SrHfO3 (C2/m) by WC -> calculated band gap 3.66 eV; vs measured: SrHfO3 (cubic perovskite, Pm-3m): band gap 6.1 eV